We ran DFT (LDA) on Ir substituting for Si in reidite (ZrSiO4) (space group I41/a) (25% Ir) and found that its total magnetic moment per cell is 1 Bohr magnetons and its largest local magnetic moment (spin contribution) is 0.400 Bohr magnetons. We ran DFT-PBEsol on a neutral Cu interstitial (Cu<sub>i</sub>) in Ba<sub>3</sub>Hf<sub>2</sub>MnO<sub>9</sub> (space group P-3m1) (30 atoms per supercell) (remark: doubtful: the moment doesn't fit the electron count, so bands are partly filled on this k-mesh) and found that its total magnetic moment per cell is 6.891 Bohr magnetons and its largest local magnetic moment (spin contribution) is 3.225 Bohr magnetons. We ran DFT-PBEsol on an In dopant on a Hg site (In<sub>Hg</sub>) in Rb<sub>2</sub>K<sub>2</sub>HgP<sub>2</sub> (space group R-3m) (1-in-4 replacement) (remark: doubtful) and found that its total magnetic moment per cell is 0.250 Bohr magnetons and its largest local magnetic moment (spin contribution) is 0.013 Bohr magnetons. We ran MS2 on Ta substituting for Ga in wurtzite GaP (space group P63mc) (1 in 18) and found that its total magnetic moment per cell is 2 Bohr magnetons and its largest local magnetic moment (spin contribution) is 1.033 Bohr magnetons. We ran r²SCAN+D4 on a neutral In monovacancy (V<sub>In</sub>) (site 3 of 4) in In<sub>4</sub>S<sub>3</sub>Se<sub>3</sub> (space group Cm) (30 atoms per supercell) and found that its total magnetic moment per cell is 1 Bohr magnetons and its largest local magnetic moment (spin contribution) is 0.382 Bohr magnetons. We ran DFT-r2SCAN on a neutral Fe monovacancy (V<sub>Fe</sub>) (site 2 of 2) in LaFe (space group P6<sub>3</sub>/mmc) (32 atoms per supercell) (remark: doubtful) and found that its total magnetic moment per cell is 20.08 Bohr magnetons. When a Ta dopant on a Mo site (Ta<sub>Mo</sub>) (site 1 of 2) in SrMoN<sub>3</sub> (space group P1) (1-in-6 replacement) is calculated with AM05, the total magnetic moment per cell is 1 Bohr magnetons and the largest local magnetic moment (spin contribution) is 0.311 Bohr magnetons. We ran DFT-PBEsol on a La dopant on a Sr site (La<sub>Sr</sub>) in tetragonal SrTiO<sub>3</sub> (space group I4/mcm) (1-in-8 replacement) (remark: doubtful) and found that its total magnetic moment per cell is 0.192 Bohr magnetons and its largest local magnetic moment (spin contribution) is 0.018 Bohr magnetons. When Si substituting for Zn in ZnMoO4 (space group P2/c) (1 in 4) is calculated with DFT-PBEsol (remark: doubtful), the total magnetic moment per cell is 1.954 Bohr magnetons. We ran DFT-r2SCAN on Pd substituting for V in TaVO5 (space group Pnma) (1 in 4) (remark: doubtful: the moment doesn't fit the electron count, so bands are partly filled on this k-mesh) and found that its total magnetic moment per cell is 1.5 Bohr magnetons and its largest local magnetic moment (spin contribution) is 0.505 Bohr magnetons. We ran DFT-PBEsol on As substituting for S (next to 1 Sb) in Rb2Ba3Cu2Sb2S10 (space group P-1) (1 in 20) (remark: doubtful) and found that its total magnetic moment per cell is 0.333 Bohr magnetons and its largest local magnetic moment (spin contribution) is 0.115 Bohr magnetons. We ran DFT-PBEsol on a neutral Mg monovacancy (V<sub>Mg</sub>) in RbKMgH<sub>4</sub> (space group I4mm) (63 atoms per supercell) and found that its total magnetic moment per cell is 1.997 Bohr magnetons and its largest local magnetic moment (spin contribution) is 0.237 Bohr magnetons. When a Nb dopant on a Si site (Nb<sub>Si</sub>) in SiO<sub>2</sub> (space group P6<sub>3</sub>22) (1-in-12 replacement) is calculated with DFT-r2SCAN, the total magnetic moment per cell is 1 Bohr magnetons. We ran DFT-PBEsol on a neutral N vacancy (next to 2 Al and 2 Ga) in InGaAl3N5 (space group Cm) (30-atom cell) (remark: doubtful) and found that its total magnetic moment per cell is 0.476 Bohr magnetons and its largest local magnetic moment (spin contribution) is 0.025 Bohr magnetons. When a Gd dopant on a Nb site (Gd<sub>Nb</sub>) in fergusonite YNbO<sub>4</sub> (space group C2/c) (1-in-4 replacement) is calculated with DFT-r2SCAN, the total magnetic moment per cell is 5.001 Bohr magnetons and the largest local magnetic moment (spin contribution) is 6.707 Bohr magnetons. When Rh replacing Ru in rhombohedral F6 Na1 Ru1 (space group No. 148) (site fraction 1/4) is calculated with HLE16, the total magnetic moment per cell is 11 Bohr magnetons and the largest local magnetic moment (spin contribution) is 2.286 Bohr magnetons.